Calculated properties

Within r2SCAN, Sc on In's site in ZnInGaO4 in R3m (remark: this charge state isn't settled) is found to have a shortest Sc–O separation, defect charge +1 of 2.12 Å and an off-center displacement of Sc (charge state +1) of 0.03 Å.

tetragonal (P42/nmc) ZrO2 with Al on 3.12% of the cation sites, Y on 3.12% of the cation sites and compensating vacancies on 1.56% of the O sites (stress-free, one quasi-random Zr30AlYO63 cell) was studied in r2SCAN+rVV10 (remark: this method missed its lab check), where its energy relative to the polar orthorhombic Pca2_1 phase equals -8.0 meV per formula unit.

the reaction 7 Al(CH3)3(g) + TiF4(g) → Al3Ti(s) + 4 AlF(g) + 21 CH3(g) was studied in ωB97M-V with measured sublimation enthalpies and rev-vdW-DF2's formation energy of the solid (remark: this method missed its lab check), where its heat of reaction at 298 K (ΔH) equals 40.33 eV.

Within r2SCAN, a Zr-site vacancy in ordered Hf0.5Zr0.5O2 in Pc, no. 7 (-4 charge state, polar o-phase, Hf and Zr ordered on alternate (001) planes) (remark: such values missed their lab check, which had only other elements) is found to have a Zr 3d binding-energy shift from the defect-free crystal in the initial-state approximation (average of 2 atoms 3.5 Å from the defect center) of -0.79 eV and an initial-state chemical shift of the zirconium 3d binding energy for one atom 3.7 Å from the centre of the defect, referenced to the perfect lattice of -0.86 eV.

Pb substituting for Si in 4H-SiC (4H phase, 1×10²⁰ cm⁻³ neutral defects on Si h sites) was studied in PBEsol (partly with r2SCAN force constants) + T-matrix and Boltzmann transport (remark: the same calculation in r2SCAN missed its lab check; from a small supercell, whose images affect the defect strongly), where its lattice thermal conductivity perpendicular to the c axis at 300 K equals 136 W m⁻¹ K⁻¹ and its κL ∥ c at 300 K equals 119 W m⁻¹ K⁻¹.

Within r2SCAN+rVV10, initially clean monoclinic ZrO2(-111) with 5.3 HBr per nm² adsorbed (periodic surface cell, 1.33 nm² in area) (remark: a rebuilt layer, which a real surface needn't reach) is found to have an avg. Bader partial charge prior to modification, surface Zr binding 1 added Br of 2.65 e, a mean Bader charge of surface Zr bonded to 1 added Br, after modification of 2.63 e, a ⟨d(Zr–O)⟩ of the intact back bonds before modification for surface Zr bonded to 1 of the added Br atoms of 2.162 Å and a ⟨d(Zr–O)⟩ of the intact back bonds after modification for surface Zr bonded to 1 of the added Br atoms of 2.145 Å.

F substituting for O next to an interstitial H atom in cubic Sc2O3 in Ia-3, no. 206 (charge 0, atom: F with 4 Sc at 2.16 to 2.47 Å and 5 O at 2.68 to 2.76 Å, part of the defect) was studied in PBEsol ΔSCF on r2SCAN geometries (remark: such values missed their lab check, which had only other elements), where its F 1s core-level binding energy shift relative to substitutional F on the O site in charge state +1 equals -0.50 eV.

the reaction Ir(MeCp)(cod)(g) + 9/2 chd(g) → Ir(s) + 9/2 C6H6(g) + 7 C2H4(g) (chd: 1,3-cyclohexadiene, cod: 1,5-cyclooctadiene) was studied in CCSD(T) with measured sublimation enthalpies, where its heat of reaction at 298 K (ΔH) equals 1.09 eV.

tetragonal (P42/nmc) ZrO2 with N on 3.12% of the anion sites and compensating vacancies on 1.56% of the O sites (stress-free, Zr32O61N2 cell) was studied in HSE06 on r2SCAN+rVV10 geometries (remark: not checked against measurements), where its offset of the highest occupied level from that of the polar Pca2_1 phase, aligned at the anions equals 0.22 eV and its conduction band minimum relative to that of the polar Pca21 phase (aligned at the anions) equals 0.54 eV.

Within LAK on r2SCAN geometries, an O atom (neighbours Zn at 1.93 Å (which has 3 O), Zn at 1.93 Å (4 O), Zn at 1.99 Å (4 O), Zn at 2.27 Å (4 O); 2.51 Å from the defect) at interstitial H (charge 0; as H on metal; nearest metals Zn at 1.7 Å, Zn at 1.9 Å, Ga at 2.9 Å, Zn at 3.6 Å and Ga at 3.7 Å) in amorphous gallium-zinc oxide (1:2 Ga:Zn) (remark: a learned potential made the glass; the structure isn't a minimum in HSE06; this form is never the stable one in HSE06) is found to have an atomic s spin population ρs in the PAW sphere of 0.004 electrons and a p-orbital spin population in the atom's PAW sphere of 0.114 electrons.

the aqueous-phase hydrolysis of the Si-N linkage by water in the Si(CH3)3-NHSiH3 cluster representing SiCN (microsolvated by 3 additional waters, in pure water, direct adduct-free channel) was studied in ωB97M-V/SMD//B3LYP-D4 (remark: this method missed its lab check; the change with temperature is unreliable; ωB97M-V's Si-N barriers are far below those from measured etch rates), where its ΔG‡(80 °C, largest rise from reactants or any earlier minimum) equals 130.1 kJ mol⁻¹, its base-10 logarithm of the per-bond Eyring rate (s⁻¹) in neat water at 80 °C equals -6.4, its ΔG‡(160 °C, largest rise from reactants or any earlier minimum) equals 143.9 kJ mol⁻¹ and its base-10 logarithm of the per-bond Eyring rate (s⁻¹) in neat water at 160 °C equals -4.4.

the capture of a free electron by vapor-phase IrBr(CO)2 with dissociation to IrBr(CO)⁻ + CO was studied in r2SCAN-D4//ωB97X-D3(BJ) (remark: not checked against measurements), where its thermodynamic threshold (T = 0 K) equals -0.38 eV.

Within transition-state theory on rev-vdW-DF2//r2SCAN+rVV10 (no better than guessing on published processes), the initial uptake of tetrakis(dimethylamido)hafnium after the inhibitor trimethoxy(propyl)silane (100 Pa; a layer with a one-molecule gap in each cell wherever it stays) on clean (110) surface of tungsten in comparison with amorphous Ta2O5 bearing 4.7 OH per square nanometer (p_precursor = 10 Pa) (remark: this method missed its lab check on sticking probabilities; first steps on ideal surfaces, not a film's selectivity; one patch of a glass that a learned potential made; the slab has a lower form; this approach missed its lab check on selectivity; uptake on Ta2O5 may be too high) is found to have a log10[uptake rate on W(110) / uptake rate on Ta2O5] at 150 °C of 0.0.

Within PBE0-D3(BJ)//ωB97X-D3(BJ), the gas-phase dissociative ionization e⁻ + PdCp(OH) → PdCp⁺ + OH + 2 e⁻ (remark: not checked against measurements; a ground state's spin is unsure) is found to have a thermodynamic threshold (T = 0 K) of 9.53 eV.

N on O's site in amorphous In-Ga-Zn oxide (In:Ga:Zn = 1:4:1) (charge -1, as a nitride ion, with N bonded to Ga at 1.86 Å, Ga at 1.88 Å, In at 2.17 Å, In at 2.26 Å) was studied in r2SCAN (remark: a learned potential made the glass), where its highest harmonic vibrational frequency of the defect atoms (host fixed) equals 758 cm⁻¹ and its net atomic charge of that N from Bader analysis equals -1.59 e.

A substitutional B atom next to an interstitial Ni atom in diamond cubic Si (overall spin moment 1 μB when the defect charge is 0, 0 μB when it is -1) was studied in HSE06, where its mass-weighted displacement ΔQ between charge states 0 and -1 equals 1.94 amu^½ Å and its largest atom displacement on changing charge state, 0/-1 equals 0.19 Å.